Simulation summary

cubic HfC(100)/zinc-blende ZnTe(110) interface by r2SCAN+rVV10 → d_min (film–substrate) 1.99 Å, interfacial dipole -0.40 eV
hexagonal ScB2(10-11)/cubic SiGe(110) interface by r2SCAN+rVV10 → d_min (film–substrate) 2.02 Å, interfacial dipole -1.05 eV
cubic LaS(100)/trigonal SrZn2As2(10-11) interface by r2SCAN+rVV10 → d_min (film–substrate) 2.59 Å, interfacial dipole -0.93 eV
Pnma SrRuO3(101) on F-43m BN(100) by r2SCAN+rVV10 → d_min (film–substrate) 1.36 Å, interfacial dipole -0.01 eV
Cmcm TiSi2(010) on P41212 TeO2(100) by r2SCAN+rVV10 → d_min (film–substrate) 1.79 Å, interfacial dipole 0.48 eV
C15 YRh2(110)/orthorhombic Na2PtO2(011) interface by r2SCAN+rVV10 → d_min (film–substrate) 2.16 Å, interfacial dipole 2.77 eV
Pm-3m HoTl(111) on Fd-3m Ge(111) by r2SCAN+rVV10 → d_min (film–substrate) 2.78 Å, interfacial dipole -1.52 eV
orthorhombic Hf3AlN(010)/rhombohedral ZnPdF6(0001) interface by r2SCAN+rVV10 → d_min (film–substrate) 1.97 Å, interfacial dipole -3.50 eV
tetragonal Ta2B(001)/cubic CrN(100) interface by r2SCAN+rVV10 → d_min (film–substrate) 2.17 Å, interfacial dipole 1.28 eV
P213 CoSi(111) on P41212 MgAs4(100) by r2SCAN+rVV10 → d_min (film–substrate) 2.21 Å, interfacial dipole 0.66 eV
rock-salt LaBi(100)/cubic CdTe(100) interface by r2SCAN+rVV10 → d_min (film–substrate) 3.19 Å, interfacial dipole -0.72 eV
tetragonal Cr5B3(001)/monoclinic AlGa3N4(010) [wurtzite (11-20)] interface by r2SCAN+rVV10 → d_min (film–substrate) 1.96 Å, interfacial dipole 0.46 eV